Calculations on the (11-20) surface of KGdS2 (R-3m) (4.0 Å film) with SevenNet-0 (machine-learned potential) yield a surface energy per unit area of 0.53 J/m^2. With DFT-HSE06, we obtain for the (001) surface of FeCoNi (Pnma) (7.4 Å film) (remark: doubtful: it includes the strain energy of another functional's geometry) a surface energy per unit area of 1.52 J/m^2. Calculations on a (1 1 1) slab of cesium hexabromotungstate(IV) (Cs2WBr6) (No. 225) (d_slab = 12.2 Å) with mBEEF (remark: doubtful: it includes the strain energy of another functional's geometry) yield a surface energy per unit area of 0.09 J/m^2. With DFT-HSE06, we obtain for a (1 0 0) slab of SrSnS2 (strontium tin sulfide) (No. 11) (d_slab = 12.6 Å) a surface energy per unit area of 0.35 J/m^2. With MS-PBEl, we obtain for a (0001) slab of rubidium hafnium chloride (Rb2HfCl6) (No. 148) (d_slab = 11.6 Å) (remark: doubtful: it includes the strain energy of another functional's geometry) a surface energy per unit area of 0.02 J/m^2. Calculations on a (1 0 0) slab of ZrAl2Si (zirconium aluminum silicide) (No. 139) (d_slab = 7.7 Å) with DFT-PBEsol yield a surface energy per unit area of 1.77 J/m^2. With PET-MAD-S 1.6 (machine-learned potential), we obtain for a (1 0 0) slab of TiVAs (titanium vanadium arsenide) (No. 129) (d_slab = 5.3 Å) a surface energy per unit area of 2.26 J/m^2. Calculations on a (1 0 0) slab of intermetallic Au8Ag3 (No. 12) (d_slab = 8.8 Å) with DFT-r2SCAN yield a surface energy per unit area of 1.11 J/m^2. With DFT-r2SCAN, we obtain for a (0001) slab of intermetallic MgNi2Cu3 (No. 166) (d_slab = 6.3 Å) a surface energy per unit area of 1.26 J/m^2. With DFT-HSE06, we obtain for a (0 1 0) slab of ordered Mg0.5Cd0.5Te (No. 12) (d_slab = 10.5 Å) (remark: doubtful: it includes the strain energy of another functional's geometry) a surface energy per unit area of 0.45 J/m^2. Calculations on a (1 1 0) slab of intermetallic IrIn3 (No. 62) (d_slab = 5.5 Å) with r2SCAN+SOC (remark: doubtful: it includes the strain energy of another functional's geometry) yield a surface energy per unit area of 0.89 J/m^2. Calculations on a (1 1 0) slab of ordered Hf0.5Zr0.5Ag (No. 99) (d_slab = 4.8 Å) with DFT-PBEsol yield a surface energy per unit area of 1.67 J/m^2. With MEAM (force field), we obtain for a (1 0 1) slab of intermetallic Fe2Al (No. 139) (d_slab = 13.6 Å) a surface energy per unit area of 2.15 J/m^2. With PBEsol+D3, we obtain for a (0 0 1) slab of ordered CaSe0.8Te0.2 (No. 87) (d_slab = 11.9 Å) (remark: doubtful: it includes the strain energy of another functional's geometry) a surface energy per unit area of 0.62 J/m^2. Calculations on a (1 0 0) slab of Ca4BiTe2Br (No. 139) (d_slab = 9.4 Å) with DFT-HSE06 yield a surface energy per unit area of 0.33 J/m^2. Calculations on a (11-20) slab of KYO2 (potassium yttrium oxide) (No. 194) (d_slab = 5.1 Å) with r2SCAN+D3(BJ) yield a surface energy per unit area of 1.46 J/m^2.